AgHg2BSe4 (I-4), (100) surface, 14.4 Å film
functional: DFT (r2SCAN)
calculated band gap: 0.49 eV

Ba2SrIn2As4 (C2/m)
functional: r2SCAN0
calculated band gap: 1.60 eV